Al5Ge [Cmmm] / GGA-PBEsol / E$_{form}$: 0.04 eV per atom
Co$_{4}$PtNi [P6/mmm, #191] / MS-B86bl (remark: doubtful: it includes the strain energy of another functional's geometry) / E$_{form}$: -0.07 eV per atom
Sr$_{2}$Zn$_{3}$Al$_{4}$Si [P-4m2, #115] / mBEEF (remark: doubtful: it includes the strain energy of another functional's geometry) / E$_{form}$: -0.26 eV per atom
Y2RuAl [P4/mmm] / MACE-MPA-0 (machine-learned potential) / E$_{form}$: -0.40 eV per atom
Ge$_{3}$Sn$_{3}$S$_{4}$Se$_{2}$ [P3m1, #156] / mBEEF (remark: doubtful: it includes the strain energy of another functional's geometry) / E$_{form}$: -0.17 eV per atom
TiHf$_{2}$S$_{4}$Se$_{2}$ [P-3m1, #164] / vdW-DF3-opt1 / E$_{form}$: -1.51 eV per atom
Ga$_{4}$AlSb$_{4}$As [I-4m2, #119] / r2SCAN+SOC / E$_{form}$: -0.25 eV per atom
TiAl [P2$_{1}$/m, #11] / r2SCAN+rVV10+SOC / E$_{form}$: -0.41 eV per atom; vs observed: TiAl (P4/mmm): formation enthalpy -17.4 kcal/mol, or -0.377 eV/atom (298 K)